First-principles data

With HSE06-D3//r2SCAN+rVV10, we obtain for atomic N adsorbed on GaN(10-10), with one NH2 on each top Ga and one H on each top N (coverage 1.01 per nm², reacted: N2H2 (with NH2 from the surface, on Ga)) (remark: not checked against measurements; other products may be lower) a reactive chemisorption energy, gas-phase reference (negative = exothermic) of -2.69 eV.